{"formula": "Mo₂N deposited by thermal ALD (MoBr₄ pulse, then N₂H₄ pulse) on Mo/N-terminated β-Mo₂N(001)", "case": "doses: 10 Pa for 2 s then 100 Pa for 10 s, with 5 s purges", "xc": "a mean-field microkinetic model on r2SCAN+rVV10//rev-vdW-DF2 (worse than guessing on published processes)", "remark": "this model missed its lab check; the model lacks some of a nitride's states, so a lack of growth may be false; growth from the precursor alone may be false; saturation is unsure, as dense layers rebuild the surface; no growth of Mo2N; that may be false, as this functional puts deposition too far uphill; the outcome rests on a by-product's vapour pressure, which is very unsure", "net growth per cycle (GPC) of Mo at 400 °C [atoms/nm²]": 0.023, "net growth per cycle (GPC) of N at 400 °C [atoms/nm²]": 0.023}
{"formula": "thermal ALD of MoSi2 on Si-terminated tetragonal MoSi2(112) from MoH2Cp2, then SiHCl3, then H2", "case": "doses: 10 Pa for 2 s then 100 Pa for 10 s then 100 Pa for 10 s, with 5 s purges", "xc": "a mean-field microkinetic model on optB88-vdW//rev-vdW-DF2 (worse than guessing on published processes)", "remark": "this model missed its lab check; growth from the precursor alone may be false; the model has no sink for the precursor's carbon, so any that stays limits growth; some by-products' volatility is assumed; no growth of MoSi2, with solid SiC favoured; that may be false, as this functional puts deposition too far uphill", "net growth per cycle (GPC) of Mo at 300 °C [atoms/nm²]": 0.00, "net growth per cycle (GPC) of Si at 300 °C [atoms/nm²]": 0.00}
{"formula": "thermal ALD of Mo on Mo(110) from MoCp2Cl2, then H2", "case": "doses: 10 Pa for 2 s then 100 Pa for 10 s, with 5 s purges", "xc": "a mean-field microkinetic model on rev-vdW-DF2 (worse than guessing on published processes)", "remark": "this model missed its lab check; the precursor already loosens a ligand as it lands; the model has no sink for the precursor's carbon, so any that stays limits growth; no growth of Mo, with solid MoC favoured; that may be false, as this functional puts deposition too far uphill", "net growth per cycle (GPC) of Mo at 200 °C [atoms/nm²]": 0.00, "net growth per cycle (GPC) of Mo at 300 °C [atoms/nm²]": 0.00, "net growth per cycle (GPC) of Mo at 400 °C [atoms/nm²]": 0.0082}